Computed values

crystal  symmetry  system  measured  theory  remark  result
Ge4MnSe5  I4  -  -  N12  not the ground state  frequency of the lowest Γ-point optical mode (negative values denote imaginary frequencies) 20.51 cm-1
Nb2MoSiGe5  C2  -  -  PET-MAD-S 1.6 (machine-learned potential)  -  formation energy per atom -0.27 eV/atom
Pt2S2Se4Ti  P-3m1  -  -  MS0  doubtful: it includes the strain energy of another functional's geometry  formation energy per atom -0.72 eV/atom
Cu3Au-type Pt3V  -  -  Pt3V (phase not stated): ordered moment 1 μB (for V, 1.7 K, atomically ordered)  r2SCAN+rVV10  -  density of states N(E) averaged over approximately EF ± 0.2 eV 0.950 states/eV per atom; ⟨vF⟩ 2.932 10⁵ m/s; spin polarization near the Fermi level 63.74 %; largest single-site spin moment (m_max) 1.674 μB
Co3MoW2  Pmm2  under biaxial strain of -1.2% in the (010) plane  -  r²SCAN  -  atomic volume 12.9 A^3/atom
Mn3Sn  P63/mmc  -  -  GGA-PBEsol  -  atomic volume 13.3 A^3/atom
Hf3Ni4V  P4/mmm  -  -  GGA-PBEsol  -  frequency of the lowest Γ-point optical mode (negative values denote imaginary frequencies) 50.27 cm-1
Pb5SSe2Te2  R-3m  ordered, space group R-3m, 14% unlike pairs  -  GFN1-xTB (tight binding)  -  atomic volume 26.9 A^3/atom
stannite Cu2GeHgS4  -  uniaxial [100] strain of -1%  unstrained Cu2GeHgS4 (high-temperature orthorhombic, Pmn21): band gap 1.6 eV  r2SCAN+D3(BJ)+SOC  -  calculated VBM–CBM gap 0.38 eV
O6ScTaZr  P42nm  sheared by +0.75% between the [001] and [110] axes  -  MACE-MPA-0 (machine-learned potential)  -  elastic strain energy 0.190 meV/atom; tangential stress 0.647 GPa
Al5CoPt4  P4/mmm  -  -  r²SCAN  -  formation energy per atom -0.90 eV/atom
CoCu3Ni  Imm2  under 20 GPa  -  OFR2  -  density of states N(E) averaged over approximately EF ± 0.2 eV 0.727 states/eV per atom; spin polarization near the Fermi level -51.06 %; largest single-site spin moment (m_max) 1.572 μB
Fe2Ir5Ni2Si  P4/mmm  -  -  GGA-PBEsol  -  ρ 16.38 g cm⁻³; average nearest-neighbor distance 2.516 Å; a-axis length 2.674 Å; c 17.28 Å; average nearest-neighbor distance at the 12-coordinate Ir site 2.599 Å
Ca2HfS4  Pbam  -  -  GGA-PBEsol  -  hole conductivity effective mass (directional harmonic mean) 0.622 mₑ; VRH shear modulus G 32.93 GPa; VRH-averaged elastic modulus E 84.20 GPa; Voigt-Reuss-Hill Poisson ratio ν_VRH 0.278; longitudinal wave speed cL in a polycrystal 5.054 km/s
BiBr3  R-3  -  -  rVV10  -  electron effective mass m* 0.61 mₑ
InSnTa6  Pm-3  -  -  SevenNet-l3i5 (machine-learned potential)  -  formation energy per atom 0.04 eV/atom
InPd3Zn2  P4/mmm  -  -  HSE  -  density of states N(E) averaged over approximately EF ± 0.2 eV 0.254 states/eV per atom
Rb3AlF6  I4/mmm  -  -  LDA  -  electron effective mass m* 0.51 mₑ
AgTaZn6  P4/mmm  -  -  HSE  -  density of states N(E) averaged over approximately EF ± 0.2 eV 0.279 states/eV per atom
As4MoNb2Ta  Pmm2  -  -  SCAN  -  calculated VBM–CBM gap 0.00 eV
Ag6Si2Sr  P4/mmm  -  -  GGA-PBEsol  -  bulk modulus B 96 GPa
Ag2InS4Sc  P2/m  -  -  r²SCAN  doubtful  hole conductivity effective mass (directional harmonic mean) 0.579 mₑ
ordered Sn0.25Si0.75O2  Immm  uniaxial [100] strain of -2.25%  -  GGA-PBEsol  -  electron effective mass m* 0.36 mₑ
FO4Rb3  I4/mmm  -  -  SevenNet-0 (machine-learned potential)  -  VRH shear modulus G 10.19 GPa; VRH-averaged elastic modulus E 26.03 GPa; elastic tensor component C11 35.02 GPa; elastic tensor component C12 15.65 GPa; elastic tensor component C13 8.31 GPa; elastic tensor component C33 40.28 GPa
ScMn2Al5  I4/mmm  -  -  PET-OMat-S (machine-learned potential)  -  formation energy per atom -0.36 eV/atom
NbAs  I41md  -0.75% uniaxial strain along [110]  -  GGA-PBEsol  -  elastic strain energy 0.867 meV/atom; σ_uniaxial (tensile > 0) -2.218 GPa
C2Hf2TiW3  P3m1  -  -  r²SCAN  -  density of states N(E) averaged over approximately EF ± 0.2 eV 0.860 states/eV per atom
Fe8Mo  I4/mmm  -  -  PET-OMat-S (machine-learned potential)  without LO-TO splitting  highest phonon wavenumber at q = 0 (without LO–TO splitting) 252 cm-1
ZrSnSi2O8  I-4  -1.5% biaxial strain in the (001) plane  -  MS-B86bl  -  atomic volume 9.9 A^3/atom
Ag2CdSSe3Sn  Cm  -  -  GGA-PBEsol  -  atomic volume 26.3 A^3/atom
PtRu2W  Amm2  under biaxial strain of -3% in the (001) plane  -  r²SCAN  -  atomic volume 14.2 A^3/atom
HfFe4Cu  F-43m  -  -  r²SCAN  -  ρ 9.633 g cm⁻³; average nearest-neighbor distance 2.551 Å; a-axis length 6.846 Å; average nearest-neighbor distance at the 16-coordinate Cu site 2.871 Å